Calculated properties

According to r2SCAN meta-GGA, HgGa4P4Se in R3m has a net moment of 0.00 μB per atom.
At the r2SCAN meta-GGA level, Mg4Ag3AuSb4 in I-4c2 shows a net moment of 0.00 μB per atom.
According to r²SCAN+D4, RaHg2Te3 in Cmcm has a net moment of 0.00 μB per atom.
At the r2SCAN meta-GGA level, LuHO (lutetium oxyhydride) in P2_1/c shows a net moment of 0.00 μB per atom.
According to r²SCAN+rVV10, MoNOF7 in R3m has a net moment of 0.00 μB per atom.
According to r2SCAN meta-GGA, Lu2ScO3 in Pmmn has a net moment of 0.00 μB per atom.
According to HSE06 hybrid DFT, B21O24N5 in P312 has a net moment of 0.00 μB per atom.
According to r2SCAN meta-GGA, FeCoAs2 in Pmn2_1 (remark: the magnetic order is undecided) has a net moment of 0.24 μB per atom.
At the r²SCAN+U level, NiAu3O6 in R-3m shows a net moment of 0.10 μB per atom.
At the r2SCAN meta-GGA level, ordered Sc2Hf0.5Ti0.5N3 in C2/m shows a net moment of 0.00 μB per atom.
According to r²SCAN+U, Cs2Hg3NiO6 in R-3 has a net moment of 0.00 μB per atom.
At the r2SCAN meta-GGA level, RbSnBi in I-42d shows a net moment of 0.00 μB per atom.
At the r²SCAN+rVV10 level, SiAsPS6 in Cc shows a net moment of 0.00 μB per atom.
At the r²SCAN+rVV10 level, K2CuInSb2 in Ibam shows a net moment of 0.00 μB per atom.
At the r²SCAN+rVV10 level, Ta3W2 in I4/mmm shows a net moment of 0.00 μB per atom.
According to r2SCAN meta-GGA, ScZrPt2SnBi in P-4m2 has a net moment of 0.00 μB per atom.
At the r2SCAN meta-GGA level, CeHf2O6 in P-31m shows a net moment of 0.00 μB per atom.
According to r²SCAN+rVV10, (C2H6)(CH4)(HCl)2(PClF2) in P1 has a net moment of 0.00 μB per atom.
At the r2SCAN meta-GGA level, SrPo3 in C2/m shows a net moment of 0.00 μB per atom.
At the r2SCAN meta-GGA level, InGa4N5 in I-4m2 shows a net moment of 0.00 μB per atom.
At the r²SCAN+rVV10 level, KGaTe2 in C2/c shows a net moment of 0.00 μB per atom.
According to r2SCAN meta-GGA, MnCu7 in C2/m has a net moment of 0.00 μB per atom.
According to r2SCAN meta-GGA, Sn4S5 in I4/m has a net moment of 0.00 μB per atom.
At the r2SCAN meta-GGA level, NbGaSi in Cmcm shows a net moment of 0.00 μB per atom.
According to r2SCAN meta-GGA, TaMo2N in P4/nmm has a net moment of 0.00 μB per atom.
According to r2SCAN meta-GGA, Hf4Ru7As6 in Im-3m has a net moment of 0.00 μB per atom.
At the r²SCAN+rVV10 level, LiGaGe6 in P61 shows a net moment of 0.00 μB per atom.
According to r²SCAN+U, 2H-barium manganite in P6_3/mmc has a net moment of 0.00 μB per atom.
According to r²SCAN+rVV10, TlCu3In6GeSe13 in R3 has a net moment of 0.00 μB per atom.
At the r2SCAN meta-GGA level, ordered Cd0.5Zn0.5As0.5P0.5 in P2_12_12_1 shows a net moment of 0.00 μB per atom.
At the r2SCAN meta-GGA level, WMoN in Pbcm shows a net moment of 0.00 μB per atom.
At the r²SCAN+U level, LaCr3O6 in C2/m shows a net moment of 0.00 μB per atom.